ωB97M(2)//PBE0-D3(BJ) gives the gas-phase reaction [GaH2(NEtMe)]2 → 2 GaH2(NEtMe) (remark: not checked against measurements) a reaction enthalpy for dissociation at 298 K of 193.9 kJ/mol.
r2SCAN-D4//PBE0-D3(BJ) predicts that the gas-phase reaction [Lu(NMe2)3]2 → 2 Lu(NMe2)3 (remark: not checked against measurements) has a reaction enthalpy for dissociation at 298 K of 276.0 kJ/mol.
ωB97M(2)//PBE0-D3(BJ) predicts that the gas-phase reaction Rh2Cl2(CO)4 → 2 RhCl(CO)2 (remark: not checked against measurements) has a reaction enthalpy for dissociation at 298 K of 263.0 kJ/mol.
ωB97M(2)//PBE0-D3(BJ) predicts that the gas-phase reaction [Al(OSiMe3)3]2 → 2 Al(OSiMe3)3 (remark: not checked against measurements) has a reaction enthalpy for dissociation at 298 K of 289.0 kJ/mol.
PBE0-D3(BJ) gives the gas-phase reaction [Zn(SiMe3)2]2 → 2 Zn(SiMe3)2 (remark: not checked against measurements; the dimer is a loose pair) a reaction enthalpy for dissociation at 298 K of 76.9 kJ/mol and a reaction entropy at 298 K and 1 bar of 216 J/(mol K).
r2SCAN-D4//PBE0-D3(BJ) predicts that the gas-phase reaction [Al(NMe2)3]2 → 2 Al(NMe2)3 (remark: not checked against measurements) has a reaction enthalpy for dissociation at 298 K of 194.6 kJ/mol.
PBE0-D3(BJ) predicts that the gas-phase reaction [Mo(NMe2)4]2 → 2 Mo(NMe2)4 (remark: not checked against measurements; the dimer is a loose pair) has a reaction enthalpy for dissociation at 298 K of 22.8 kJ/mol and a reaction entropy at 298 K and 1 bar of 160 J/(mol K).
r2SCAN-D4//PBE0-D3(BJ) predicts that the gas-phase reaction [V(nPr)4]2 → 2 V(nPr)4 (remark: not checked against measurements; a ground state's spin is unsure; the dimer is a loose pair) has a reaction enthalpy for dissociation at 298 K of 18.3 kJ/mol.
PBE0-D3(BJ) predicts that the gas-phase reaction [AlCl2Br]2 → 2 AlCl2Br has a reaction enthalpy for dissociation at 298 K of 132.0 kJ/mol and a reaction entropy at 298 K and 1 bar of 185 J/(mol K).
r2SCAN-D4//PBE0-D3(BJ) predicts that the gas-phase reaction Mo2O4I4 → 2 MoO2I2 (remark: not checked against measurements) has a reaction enthalpy for dissociation at 298 K of 24.2 kJ/mol.
ωB97M-V//PBE0-D3(BJ) predicts that the gas-phase reaction Ta2I10 → 2 TaI5 (remark: not checked against measurements) has a reaction enthalpy for dissociation at 298 K of 68.0 kJ/mol.
ωB97M-V//PBE0-D3(BJ) gives the gas-phase reaction [BiI3]2 → 2 BiI3 (remark: not checked against measurements) a reaction enthalpy for dissociation at 298 K of 46.3 kJ/mol, a reaction Gibbs energy, ΔrG, at T = 298 K and p = 1 bar of -7 kJ/mol, a reaction Gibbs energy, ΔrG, at T = 500 K and p = 1 bar of -48 kJ/mol and a reaction Gibbs energy, ΔrG, at T = 700 K and p = 1 bar of -89 kJ/mol.
r2SCAN-D4//PBE0-D3(BJ) predicts that the gas-phase reaction [Pb(OH)2]2 → 2 Pb(OH)2 (remark: not checked against measurements) has a reaction enthalpy for dissociation at 298 K of 168.3 kJ/mol.
r2SCAN-D4//PBE0-D3(BJ) predicts that the gas-phase reaction [ZnH(NH2)]2 → 2 ZnH(NH2) (remark: not checked against measurements) has a reaction enthalpy for dissociation at 298 K of 134.9 kJ/mol.
ωB97M-V//PBE0-D3(BJ) predicts that the gas-phase reaction [YMe3]2 → 2 YMe3 (remark: not checked against measurements) has a reaction enthalpy for dissociation at 298 K of 221.0 kJ/mol, a reaction Gibbs energy, ΔrG, at T = 298 K and p = 1 bar of 161 kJ/mol, a reaction Gibbs energy, ΔrG, at T = 500 K and p = 1 bar of 122 kJ/mol and a reaction Gibbs energy, ΔrG, at T = 700 K and p = 1 bar of 84 kJ/mol.
ωB97M(2)//PBE0-D3(BJ) predicts that the gas-phase reaction [Cu(OEt)]2 → 2 Cu(OEt) (remark: not checked against measurements) has a reaction enthalpy for dissociation at 298 K of 245.2 kJ/mol.
CCSD(T)//PBE0-D3(BJ) predicts that the gas-phase reaction [In(NEtMe)]2 → 2 In(NEtMe) (remark: not checked against measurements) has a reaction enthalpy for dissociation at 298 K of 121.2 kJ/mol.
PBE0-D3(BJ) gives the gas-phase reaction [GeCl2]2 → 2 GeCl2 (remark: not checked against measurements) a reaction enthalpy for dissociation at 298 K of 78.4 kJ/mol and a reaction entropy at 298 K and 1 bar of 163 J/(mol K).
ωB97M-V//PBE0-D3(BJ) gives the gas-phase reaction [ZnH(vinyl)]2 → 2 ZnH(vinyl) (remark: not checked against measurements) a reaction enthalpy for dissociation at 298 K of 35.7 kJ/mol, a reaction Gibbs energy, ΔrG, at T = 298 K and p = 1 bar of -9 kJ/mol, a reaction Gibbs energy, ΔrG, at T = 500 K and p = 1 bar of -42 kJ/mol and a reaction Gibbs energy, ΔrG, at T = 700 K and p = 1 bar of -74 kJ/mol.
r2SCAN-D4//PBE0-D3(BJ) gives the gas-phase reaction [InH2(OMe)]2 → 2 InH2(OMe) (remark: not checked against measurements) a reaction enthalpy for dissociation at 298 K of 204.7 kJ/mol.
ωB97M-V//PBE0-D3(BJ) predicts that the gas-phase reaction [ZnH(OiPr)]2 → 2 ZnH(OiPr) (remark: not checked against measurements) has a reaction enthalpy for dissociation at 298 K of 166.8 kJ/mol, a reaction Gibbs energy, ΔrG, at T = 298 K and p = 1 bar of 115 kJ/mol, a reaction Gibbs energy, ΔrG, at T = 500 K and p = 1 bar of 78 kJ/mol and a reaction Gibbs energy, ΔrG, at T = 700 K and p = 1 bar of 42 kJ/mol.
RPBE//PBE0-D3(BJ) predicts that the gas-phase reaction Mo2Cl10 → 2 MoCl5 (remark: not checked against measurements; a ground state's spin is unsure) has a reaction enthalpy for dissociation at 298 K of -29.2 kJ/mol.
PBE0-D3(BJ) gives the gas-phase reaction [In(NEtMe)3]2 → 2 In(NEtMe)3 (remark: not checked against measurements) a reaction enthalpy for dissociation at 298 K of 185.7 kJ/mol and a reaction entropy at 298 K and 1 bar of 253 J/(mol K).
r2SCAN-D4//PBE0-D3(BJ) predicts that the gas-phase reaction [Ag(Me-amd)]2 → 2 Ag(Me-amd) (Me-amd: N,N'-dimethylacetamidinato) (remark: not checked against measurements) has a reaction enthalpy for dissociation at 298 K of 324.9 kJ/mol.